Simulation summary

low quartz (SiO₂), Cu on the Si site (Cu_{Si}), charge -1, spin 1, about C2 symmetry
functional: PBEsol on HSE06 geometries
net spin on all the Cu atoms: 0.97 electrons
net spin on all the O atoms: 0.98 electrons
net spin on all the Si atoms: 0.04 electrons

silicon oxycarbide (amorphous, 9 at% C, 0 at% H, model formula Si₄₂C₁₀O₆₄), reaction Si-O + H2O → Si-OH + H-O of one molecule with one Si-O bond, at one 1.63 Å bond picked as typical, with the attacked Si bonded to 3 O and 1 C, and the leaving O to 2 Si at an angle of 139° to the bond
functional: r2SCAN+rVV10
remark: this method missed its lab check on reaction energies; the glass is a bond-switching model; other bonds change too
free energy of reaction (each gas at 1 bar, 25 °C): 0.93 eV
free energy of reaction (each gas at 1 bar, 400 °C): 1.59 eV
free energy of reaction (each gas at 1 bar, 900 °C): 2.43 eV

4H-SiC (space group P6₃mc), complex of B on the Si site and a C-on-Si antisite defect (B_{Si}–C_{Si}), 4H polytype, charge +1, C1 symmetry, local vibrational mode: the 2nd highest of 5 found about its light atoms, mostly of atoms other than the defect's C and B, in a phonon gap
functional: RPBE at r2SCAN's lattice
remark: its lab check passed, but had no case like this; the structure may be metastable in r2SCAN; the structure changed as it relaxed; further local modes may be missing
harmonic wavenumber: 705 cm-1

gas-phase reaction WO2(NMe2)2 → WO2H(NMe2) + MeN=CH2
functional: transition-state theory on ωB97M(2)//PBE0-D3(BJ)
remark: not checked against measurements
log10 of the high-pressure rate constant in s⁻¹ (200 °C): -10.4
log10 of the high-pressure rate constant in s⁻¹ (300 °C): -6.3
log10 of the high-pressure rate constant in s⁻¹ (400 °C): -3.4

slab of Al₀.₂₅Ga₀.₇₅N with SiO₂-covered polar faces, O atom (bonded to 1 Si at 1.67 Å, 1 Al at 1.95 Å and 1 Ga at 2.20 Å; 0.8 Å into the amorphous SiO2 from the interface at the metal face (0001) of Al0.25Ga0.75N) in a stack
functional: HSE06 ΔSCF
remark: atoms' shifts narrowly missed their lab check; one small model of the interface
core-level O 1s binding-energy shift (relative to the mean line inside the amorphous SiO2): -0.20 eV

otherwise H-covered Si(001)-2×1, with one As atom as the first atom's partner in its dimer, reaction Cl* + H* → HCl(g) (recombinative desorption) at neighbouring atoms of two dimers in one row (Si-Cl and Si-H), no H on As, 2.36 nm² cell
functional: r2SCAN+rVV10
zero-point correction to the reaction energy (to the separated products): -0.08 eV

non-crystalline In–Ga–Zn oxide with [In]:[Ga]:[Zn] = 1:3:2, In atom (bonded to 5 O and 1 H; to 5 O without the defect; 1.82 Å from the defect) at an O vacancy holding one H (charge -1; as H on metal; the missing O was bonded to 1 In and 2 Ga; nearest metals Ga at 1.5 Å, Ga at 1.7 Å, In at 2.7 Å, Zn at 3.1 Å and In at 3.5 Å)
functional: DFT-r2SCAN
remark: such values missed their lab check, which had only other elements; a learned potential made the glass; metals trap two of the electrons, and in HSE06 such forms are almost never as stable as charge +1
quadrupole coupling C_Q of ¹¹⁵In: -184 MHz
field-gradient asymmetry η: 0.26

ZrHfO₄ (space group Pc), complex of the O vacancy and the O vacancy (V_{O}–V_{O}), polar orthorhombic phase, Hf and Zr in alternate (001) planes, charge +1, spin 1/2, on the O site with 1 Hf and 2 Zr at a mean 2.11 Å and the O site with 2 Hf and 2 Zr at a mean 2.19 Å, about C1 symmetry, nucleus: Zr with 5 O at 2.03 to 2.29 Å, 3.93 Å from the atom with the most spin
functional: DD-PBE0 on HSE06 geometries
quadrupole coupling eQVzz/h of ⁹¹Zr: -34.8 MHz
net spin on the atom (in its Voronoi cell): 0.154 electrons

non-crystalline In–Ga–Zn oxide with [In]:[Ga]:[Zn] = 1:1:2, O atom (bonded to 2 In, 1 Ga and 1 Zn; 2.70 Å from the defect) at an O vacancy (charge 0; the missing O was bonded to 2 In and 1 Ga; nearest metals In at 2.0 Å, In at 2.4 Å, Ga at 2.6 Å, Zn at 3.1 Å and In at 3.8 Å)
functional: HSE06 on r2SCAN geometries
remark: such values missed their lab check; a learned potential made the glass
quadrupole coupling C_Q of ¹⁷O: 2.43 MHz

bare TiN(100) surface relative to an amorphous Si₃N₄ surface with NH₂ and NH densities of 4.3 and 4.3 nm⁻², initial uptake of tricarbonyl(trimethylenemethane)ruthenium after the inhibitor pyrrole (100 Pa; a layer with a one-molecule gap in each cell wherever it stays), precursor at 10 Pa
functional: transition-state theory on rev-vdW-DF2//r2SCAN+rVV10 (no better than guessing on published processes)
remark: this method missed its lab check on sticking probabilities; first steps on ideal surfaces, not a film's selectivity; one patch of a glass that a learned potential made; the limits are for a further step that takes 1 s or no time; the slab has a lower form; this approach missed its lab check on selectivity; uptake on Si3N4 is rough; uptake on TiN(100) is rough
lower limit of log10 of the uptake rate on TiN(100) over that on Si3N4 (150 °C): -5.1
lower limit of log10 of the uptake rate on TiN(100) over that on Si3N4 (250 °C): -4.1
lower limit of log10 of the uptake rate on TiN(100) over that on Si3N4 (350 °C): -3.4
upper limit of log10 of the uptake rate on TiN(100) over that on Si3N4 (150 °C): 6.1
upper limit of log10 of the uptake rate on TiN(100) over that on Si3N4 (250 °C): 6.3
upper limit of log10 of the uptake rate on TiN(100) over that on Si3N4 (350 °C): 5.3

indium zinc oxide (amorphous, 1 In per 1 Zn), Zn atom (bonded to 4 O; 2.89 Å from the defect) at an O vacancy holding one H (charge -1; as H on metal; the missing O was bonded to 1 In and 3 Zn; nearest metals Zn at 1.8 Å, Zn at 2.1 Å, In at 2.2 Å, Zn at 2.4 Å and Zn at 3.3 Å)
functional: DFT-r2SCAN
remark: such values missed their lab check; a learned potential made the glass; it may ionize in a larger cell; metals trap two of the electrons, and in HSE06 such forms are almost never as stable as charge +1
quadrupole coupling C_Q of ⁶⁷Zn: 26.3 MHz
field-gradient asymmetry η: 0.19

RuO₂ (space group P4₂/mnm), H interstitial migration, no tunneling, in the fastest direction, along [001], under 1 bar of H2, as if the solution stayed dilute and no compound formed
functional: r2SCAN + harmonic transition-state theory
remark: not checked against measurements; run without spin, though r2SCAN would give the crystal moments; beyond the dilute limit, so only a formal value
log10 of the permeability in atoms/(m s) (100 °C): 10.7

gas-phase reaction BH2(NiPr2) → BH2(NHiPr) + propene
functional: r2SCAN-D4//PBE0-D3(BJ)
remark: not checked against measurements
activation enthalpy at 298 K (one step): 315.9 kJ/mol

wurtzite AlN with In on 12.5% of the cation sites and Y on 12.5% of the cation sites, stress-free, one quasi-random Al36In6Y6N48 cell
functional: DFT-r2SCAN
longitudinal sound speed along c at open circuit: 8.69 km/s

PtLi₂ (space group P6/mmm)
functional: DFT-HSE06
remark: not checked against measurements; the lattice has imaginary phonons at 295 K in one or more functionals
Fermi surface area summed over both spins: 23.0 Å⁻²
mean Fermi velocity: 11.0 ×10⁵ m/s
density of states at the Fermi level: 0.186 states/(eV atom)

non-crystalline In–Ga–Zn oxide with [In]:[Ga]:[Zn] = 2:1:1, Ga atom (bonded to 5 O at 1.89 to 1.96 Å), defect-free, quenched sample 2
functional: r2SCAN with semicore states
remark: such values missed their lab check; a learned potential made the glass
quadrupole coupling C_Q of ⁷¹Ga: 13.6 MHz

gaseous Si(NsBu2), name: (di-sec-butylamido)silicon
functional: B2GP-PLYP-D3(BJ)//ωB97X-D3(BJ)
remark: not checked against measurements
vertical ionization energy: 5.98 eV
adiabatic ionization energy: 5.73 eV

polar orthorhombic (Pca21) Hf0.25Zr0.75O2 with uncompensated vacancies on 4.69% of the O sites, stress-free, one quasi-random Zr24Hf8O61 cell, single domain, axis 1 the long one and 3 along the polarization as counted from fluorite
functional: DFT-HSE06
remark: not checked against measurements
elastic constant C44: 91 GPa
elastic constant C55: 86 GPa
elastic constant C66: 126 GPa

fluorinated α-Al₂O₃(0001) with 15.3×10¹⁴ F/cm², reaction Al* + 3 F* + 3 HCl(g) → Al vacancy + AlCl3(g) + 3 HF(g) at a top Al atom (originally bonded to 3 O and 3 F), 1.37 nm² cell
functional: HSE06-D3(BJ)//r2SCAN+rVV10
remark: r2SCAN+rVV10 missed its lab check on which materials etch
overall reaction energy per atom removed: 5.07 eV

the reaction CH3OH* → CH3O* + H* on Al/Ir-terminated IrAl(110)
functional: harmonic transition-state theory on optB88-vdW//rev-vdW-DF2
remark: the same calculation in rev-vdW-DF2 missed its lab check on barriers
log10 of the forward rate constant in s⁻¹ (200 °C): 9.6
log10 of the forward rate constant in s⁻¹ (300 °C): 10.2
log10 of the forward rate constant in s⁻¹ (400 °C): 10.6
log10 of the backward rate constant in s⁻¹ (300 °C, per site at unit coverages): 3.3
log10 of the reaction probability per collision from the gas (300 °C): -0.1

polar orthorhombic (Pca21) ZrO₂ with Si on 6.25% of the cation sites, (111) film at -2% biaxial strain, one quasi-random Zr30Si2O64 cell
functional: r2SCAN+rVV10
remark: not checked against measurements; the polar phase is strongly distorted; linear only in small fields
mean static permittivity (at fixed strain): 31.6
static permittivity normal to the film (at fixed strain): 33.6
static permittivity along the long axis a (at fixed strain): 19.3
static permittivity along b (at fixed strain): 30.2
static permittivity along the polar axis c (at fixed strain): 45.5

wurtzite BeO, B on the O site (B_{O})
functional: DFT-r2SCAN
remark: this charge state isn't settled
distance from the B atom to its nearest neighbour, O (charge +5): 1.43 Å
displacement of the B atom from the lattice site (charge +5): 2.58 Å
distance from the B atom to its nearest neighbour, O (charge +3): 1.46 Å
displacement of the B atom from the lattice site (charge +3): 1.03 Å
distance from the B atom to its nearest neighbour, O (charge +2): 1.42 Å
displacement of the B atom from the lattice site (charge +2): 0.71 Å

HfO2/SiO2 on Si(110), Si atom (bonded to 4 O at 1.58 to 1.81 Å; 3.3 Å from the defect's centre; 1.3 Å into the amorphous SiO2 from the Si/SiO2 interface at the channel's upper face) at a Si dangling bond (backed by three Si, a centre of the Pb family) (charge +1; 0.5 Å into the Si from the Si/SiO2 interface at the channel's upper face) in a stack
functional: r2SCAN ΔSCF on HSE06 geometries
remark: atoms' shifts narrowly missed their lab check; one small model of the interface; the frozen core made Si's shifts 12% too large in test molecules
core-level Si 2p binding-energy shift (relative to the same atom without the defect): 0.81 eV

gas-phase reaction CoO(OH)₂⁻ → Co(OH)₂⁻ + O
functional: ωB97M-V//ωB97X-D3(BJ)
remark: not checked against measurements; unsure, as CCSD(T) disagrees
dissociation energy at 0 K: 3.97 eV

bare (100) face of TiN, reaction Ru(tmm)(CO)3 → Ru(tmm)(CO)2* + CO* (Ru(tmm)(CO)3 = tricarbonyl(trimethylenemethane)ruthenium) at a full inhibitor layer of butyltrihydroxysilane (bound by Si(nBu)(OH)3 → SiC4H11O3* + ½ H2; 5.6 per nm²), less one molecule per cell,, 1.78 nm² cell
functional: r2SCAN+rVV10
remark: not checked against measurements; from a constrained structure, not a true saddle
transition-state energy (relative to the separated reactants): 6.22 eV
activation barrier (from the adsorbed state): 6.89 eV
shift of the transition-state energy by the inhibitor (inhibited less uninhibited surface, each at its best site): 6.99 eV

Cu₂O(100) with 5.6 bridging OH/nm² (model of native copper oxide), reaction O-[C3H9Si]* + HfCl4 → O-HfCl3* + [C3H9Si]Cl at a full inhibitor layer of (dimethylamino)trimethylsilane (bound by SiMe3(NMe2) + H* → SiC3H9* + C2H7N; 2.8 per nm²), less one molecule per cell,, 1.43 nm² cell, gas at 10 Pa
functional: transition-state theory on optB88-vdW//r2SCAN+rVV10
remark: not checked against measurements; with estimated vibrations
log10 of the net rate per site in s⁻¹, ignoring competing reactions (150 °C): -13.8
log10 of the net rate per site in s⁻¹, ignoring competing reactions (250 °C): -8.7
log10 of the net rate per site in s⁻¹, ignoring competing reactions (350 °C): -6.3

[Ru(NH₃)₂(H₂O)₄]³⁺ in aqueous solution, octahedral, doublet
functional: B3LYP-D4/C-PCM with no outer waters
O-H bond length of the most positive H: 0.974 Å
zero-point energy: 479.2 kJ/mol
coordination number of Ru: 6

PtAl2 (space group Fm-3m), O trapped at a vacancy of Pt, O next to 3 Al, including the vacancy's formation, O taken from O2 gas, removed Pt referred to the pure element
functional: RPBE on rescaled r2SCAN geometries
remark: not checked against measurements
solution energy (without zero-point energy): 0.09 eV
solution energy (with zero-point energy from r2SCAN): 0.11 eV

4H-SiC (P63mc) doped with 7.6×10²⁰ cm⁻³ As (1.56% of the C sublattice), periodic array of neutral dopants, site beside 4 Si (hexagonal), at the undoped r2SCAN lattice, site symmetry 3m, no spin-orbit coupling
functional: TASK on r2SCAN geometries
remark: not checked against measurements; another form is close in energy, and other methods may prefer it
Fermi level above the conduction band edge (undoped host with as many electrons in rigid bands): 0.336 eV
density of states at the Fermi level (undoped host with as many electrons in rigid bands): 5.2e+21 per eV per cm³

amorphous InGaZnO4 of low density (5.24 g/cm³), O atom (bonded to 2 In and 2 Zn; to 2 In and 1 Zn without the defect; 3.28 Å from the defect) at an O vacancy holding two H (charge +2; as one H on metal and a hydroxyl; the missing O was bonded to 2 In and 2 Zn; nearest metals Zn at 1.9 Å, Zn at 2.0 Å, In at 2.3 Å, In at 2.7 Å and Ga at 3.5 Å)
functional: DFT-r2SCAN
remark: such values missed their lab check; a learned potential made the glass
quadrupole coupling C_Q of ¹⁷O: -1.94 MHz
field-gradient asymmetry η: 0.70

hydrogen interstitial in the subsurface region of Pd(100), 1.6 H atoms/nm², most stable site 2.15 to 4.3 Å deep
functional: r2SCAN+rVV10 on rescaled rev-vdW-DF2 geometries
remark: the same calculation in rev-vdW-DF2 missed its lab check on pure metals
absorption energy (H taken from gaseous ½ H2, negative if exothermic): -0.09 eV
energy relative to H on the surface: 0.49 eV

reaction Al(Me-amd)(C2H5)* → Al(C2H5)* + Me-amd* on Al-terminated θ-CuAl2(001), Me-amd: N,N'-dimethylacetamidinate
functional: r2SCAN+rVV10//rev-vdW-DF2
remark: the same calculation in rev-vdW-DF2 missed its lab check; the saddle has no imaginary mode on a rigid slab; DFT didn't follow the whole path
activation barrier from the adsorbed reactant: 0.85 eV